First-principles data

Within r2SCAN+D3(BJ), a neutral Al antisite on the Ga site (4-fold site) in trigonal GaAlNAs in P3m1 (32-atom host supercell, chemical potentials taken from the elemental phases) (remark: doubtful: it includes the strain energy of another functional's geometry) is found to have a defect formation energy of -1.6 eV. Within DFT-LDA, a neutral vacant Br site in trigonal BeBr2 (beryllium dibromide) in P3_121 (beryllium-rich, 27 atoms/cell) (remark: doubtful: it includes the strain energy of another functional's geometry) is found to have a defect formation energy of 2.9 eV. Within RPBE, a neutral Be antisite on the P site (site 3 of 3) in tetragonal Li3AgBe4P4 in I4mm (24-atom host supercell, chemical potentials taken from the elemental phases) (remark: doubtful: it includes the strain energy of another functional's geometry) is found to have a defect formation energy of 2.5 eV. A neutral vacant O site (site 2 of 4) in monoclinic K6Si2O7 in P2_1/c (30-atom host supercell, chemical potentials taken from the elemental phases) was studied in r2SCAN meta-GGA, where its defect formation energy equals 6.1 eV. A neutral Sn antisite on the Si site (site 1 of 4) in orthorhombic ordered Sn0.1Si0.4Ge0.5 in Imm2 (30-atom host supercell, chemical potentials taken from the elemental phases) was studied in DFT-LDA (remark: doubtful: it includes the strain energy of another functional's geometry), where its defect formation energy equals 0.1 eV. A neutral vacant Mg site in tetragonal LiSr4Mg in I422 (24-atom host supercell, chemical potentials taken from the elemental phases) was studied in DFT (PBEsol), where its defect formation energy equals 0.5 eV. A neutral Th interstitial in AlB2-type ThAl2 (aluminum-rich, 36 atoms/cell) was studied in DFT (PBEsol), where its defect formation energy equals 5.5 eV. A neutral Ag vacancy (next to 8 Ag and 4 Au) in AuAg9InSn in P4mm (24-atom cell, from the pure elements) was studied in DFT (PBEsol), where its defect formation energy equals 0.9 eV. A neutral vacant O site (site 3 of 3) in a sheet of HfZrO3Te (24-atom host supercell, chemical potentials taken from the elemental phases) was studied in DFT (PBEsol) (remark: doubtful), where its defect formation energy equals 7.1 eV. Within DFT (PBE), a neutral Sn antisite on the Si site (next to 4 Si) in cubic ordered Sn0.125Si0.875 in P-43m (tin-rich, 32 atoms/cell) is found to have a defect formation energy of 0.5 eV. Within DFT-LDA, a neutral C antisite on the N site (site 2 of 2) in monoclinic Zr4CN3 in C2/m (32-atom host supercell, chemical potentials taken from the elemental phases) (remark: doubtful: it includes the strain energy of another functional's geometry) is found to have a defect formation energy of 3.0 eV. Within PET-OMat-S (machine-learned potential), a neutral vacant N site (site 2 of 4) in orthorhombic Sc4AlInN6 in Cmmm (24-atom host supercell, chemical potentials taken from the elemental phases) is found to have a defect formation energy of 1.7 eV. Within LAK, a neutral Si-on-Pt antisite in Pt2Si3 in P63/mmc (40-atom cell, Pt-rich) (remark: doubtful: it includes the strain energy of another functional's geometry) is found to have a defect formation energy of 3.3 eV. Within PET-OMat-S+D3(BJ) (machine-learned potential), a neutral Ga interstitial in trigonal In3GaTeSe3 in P3m1 (32-atom host supercell, chemical potentials taken from the elemental phases) is found to have a defect formation energy of 0.8 eV. A neutral vacant F site in cubic RbAgF3 in Pm-3m (35-atom host supercell, chemical potentials taken from the elemental phases) was studied in PET-MAD-S 1.6 (machine-learned potential), where its defect formation energy equals 2.3 eV. A neutral C vacancy (next to 1 Nb and 3 Si) in NbSiC2 in R3m (28-atom cell, from the pure elements) was studied in LAK (remark: doubtful: it includes the strain energy of another functional's geometry), where its defect formation energy equals 1.3 eV. Within r2SCAN meta-GGA, a neutral C interstitial in MoGeSi in I4mm (27-atom cell, from the pure elements) is found to have a defect formation energy of 4.1 eV. Within DFT (PBEsol), a neutral vacant Te site in monoclinic Pt2SSe2Te in Cm (36-atom host supercell, chemical potentials taken from the elemental phases) is found to have a defect formation energy of 1.9 eV. Within RPBE, a neutral vacant Sb site in cubic NaSbO3 (sodium metaantimonate) in Fd-3m (40-atom host supercell, chemical potentials taken from the elemental phases) (remark: doubtful: it includes the strain energy of another functional's geometry) is found to have a defect formation energy of 11.2 eV. A neutral Mo antisite on the W site in trigonal WMoP2Cl2 in P3m1 ((0001) biaxial strain ε = +2.25%, 24-atom cell, relative to the pure elements) was studied in PET-MAD-S 1.6+D3(BJ) (machine-learned potential), where its defect formation energy equals -0.4 eV. Within PBE+D4, a neutral Ga-on-Al antisite (site 2 of 3) in GaAl5As6 in C2/m (36-atom cell, from the pure elements) (remark: doubtful: it includes the strain energy of another functional's geometry) is found to have a defect formation energy of 0.5 eV. Within WC, a neutral As antisite on the Al site (site 1 of 4) in monoclinic ordered AlP0.75As0.25 in Cm (48-atom host supercell, chemical potentials taken from the elemental phases) (remark: doubtful: it includes the strain energy of another functional's geometry) is found to have a defect formation energy of 2.6 eV. A neutral vacant Bi site (site 3 of 3) in trigonal BiTe (bismuth monotelluride) in P-3m1 (bismuth-rich, 36 atoms/cell) was studied in SevenNet-0+D3(BJ) (machine-learned potential), where its defect formation energy equals 1.3 eV. A neutral vacant Co site in trigonal Co2NiSi6 in P-3m1 (36-atom host supercell, chemical potentials taken from the elemental phases) was studied in MACE-MPA-0 (machine-learned potential), where its defect formation energy equals 2.7 eV.